DFT results

At the r2SCAN meta-GGA level, Cu2TiIn3O6 [C2/m, no. 12] (remark: doubtful: the result may have an error that comes from the set-up or the analysis) shows a maximum local spin moment of 0.534 μ_B.
According to HSE06+D3, beta-krypton difluoride (under an applied pressure of 8 GPa) has an electron effective mass of 0.80 m₀.
At the AM05 level, Nb3Ti3CN5 [P3m1, no. 156] (remark: doubtful: it includes the strain energy of another functional's geometry) shows an E_form of -1.35 eV/atom.
According to MACE-MPA-0 (machine-learned potential), Al4PtNiCo2 [Pmm2, no. 25] has an average volume per atom of 12.5 Å³ per atom.
According to AM05, trisodium phosphate [I-42m, no. 121] has a computed band gap of 4.09 eV.
According to DFT-LDA, MoTaS4 [P-6m2] has an average volume per atom of 17.6 Å³ per atom.
According to rev-vdW-DF2, CdSbO2F [P21/m, no. 11] has an average volume per atom of 15.7 Å³ per atom.
According to SevenNet-0 (machine-learned potential), copper gallium sulfide [F-43m, no. 216] has an arithmetic mean of the Voigt and Reuss shear moduli of 20.34 GPa, an isotropic Young's modulus in the Voigt–Reuss–Hill (VRH) scheme of 55.13 GPa, a highest zone-center phonon frequency of the computed cell of 303.7 cm⁻¹, a ΔE relative to the P-4m2 configuration of 74.62 meV/atom, a Hill-averaged Poisson ratio of 0.355 and a polycrystalline longitudinal elastic wave velocity vl of 4.638 km/s.
According to LDA (VWN), vanadium dioxide(R) (udud magnetic order) (remark: doubtful) has a maximum local spin moment of 0.000 μ_B.
At the r2SCAN meta-GGA level, Cr8VTaHf2 [P-4m2, no. 115] shows a density of electronic states g(E) within roughly 0.4 eV on either side of the Fermi level of 0.680 states/eV per atom, an arithmetic mean of the Voigt and Reuss shear moduli of 84.16 GPa, an isotropic Young's modulus in the Voigt–Reuss–Hill (VRH) scheme of 224.6 GPa, an elastic stiffness constant C11 of 342.8 GPa, an elastic stiffness constant C12 of 156.7 GPa and an elastic stiffness constant C13 of 176.5 GPa.
At the HSE06@PBE level, Hf3Si3N8 [C2, no. 5] ((001) plane strained biaxially by +0.5%) shows a computed min. direct gap of 3.112 eV.
At the rVV10 level, carbon disulfide [Pa-3, no. 205] shows a computed min. direct gap of 3.015 eV.
According to r2SCAN meta-GGA, Ba2Cu2CoO2Se2 [I4/mmm] has a density of electronic states g(E) within roughly 0.2 eV on either side of the Fermi level of 0.264 states/eV per atom, a spin polarization near EF of -67.65 % and a maximum local spin moment of 2.469 μ_B.
At the r2SCAN meta-GGA level, WMo3Zr2O16 [P1, no. 1] ((001) plane strained biaxially by +1%, remaining dimensions unchanged) shows a computed band gap of 3.35 eV.
At the r2SCAN meta-GGA level, Sr2Cu3O5 [Immm] (-0.75% biaxial strain in the (001) plane) shows a unit cell dimension a of 3.402 Å, a b lattice parameter of 3.888 Å, a unit cell dimension c of 18.63 Å, a density of 6.008 g/cm³, an average nearest-neighbor distance of 2.070 Å and a shortest O–X distance (X in the first shell) of 1.931 Å.
According to ωB97X, TiBaAs2O8 [P-3, no. 147] ((0001) plane strained biaxially by +1.5%) has a computed min. direct gap of 9.872 eV.